Simulation summary

[GGA-PBE] SnPbSe2 (P4/mmm) (remark: doubtful: the cell and its end members may not have kept one structure): enthalpy of mixing ΔH_mix from the Fm-3m end members SnSe and PbSe = 5.188 meV/atom